Simulation summary

Q: What does PBEsol give for Si: the Si(001) surface with 2 Cl and 2 H added, structure d052fe?
A: The total energy change from the initial state is -1.53 eV.

Q: What does PBEsol give for HfO2: monoclinic HfO2 with 1 Ti added, and 1 Hf and 1 O removed, structure 3d77a7?
A: The total energy change from the initial state is -0.42 eV.